## InGaSeTe [P6$_{3}$mc], free-standing 2D crystal, 1L nanosheet
LDA results
theoretical bandgap energy: 1.47 eV

## RbLiRuF6 [P312], (11-20) surface, 7.9 Å film
r2SCAN results
remark: doubtful: the gap is so narrow that the bands may be crossed or inverted
theoretical bandgap energy: 0.06 eV

## Nb$_{2}$Ru$_{3}$In(110) surface [P4/mmm], 6.7 Å slab
HSE06 results
theoretical bandgap energy: 0.00 eV

## Ga2Si2O7 [C2/m], (110) surface, 4.8 Å film
r2SCAN+D4 results
theoretical bandgap energy: 3.77 eV

## Sc$_{3}$As$_{2}$ [Pnma]
r2SCAN results
theoretical bandgap energy: 0.00 eV

## Sc$_{4}$TiN$_{4}$(100) surface [I4/m], 10.4 Å slab
HSE06 results
theoretical bandgap energy: 0.00 eV

## Pd$_{2}$TeSeO$_{6}$ [Cm]
PBEsol results
theoretical bandgap energy: 0.75 eV

## RhCu(101) surface [I4$_{1}$/amd], 9.9 Å slab
mBEEF results
theoretical bandgap energy: 0.00 eV

## MgSc$_{2}$Hf(110) surface [P4/mmm], 4.5 Å slab
WC results
theoretical bandgap energy: 0.00 eV

## Pd4AgSn, (100) film, about 8 Å thick (on the ordered crystal's own axes)
HSE06 results
theoretical bandgap energy: 0.00 eV

## Zr$_{3}$Sc$_{3}$Sn$_{2}$ [Fmmm]
HSE06 results
theoretical bandgap energy: 0.00 eV

## Y$_{3}$PdAg$_{2}$(11-20) surface [P-3m1], 10.0 Å slab
r2SCAN results
theoretical bandgap energy: 0.00 eV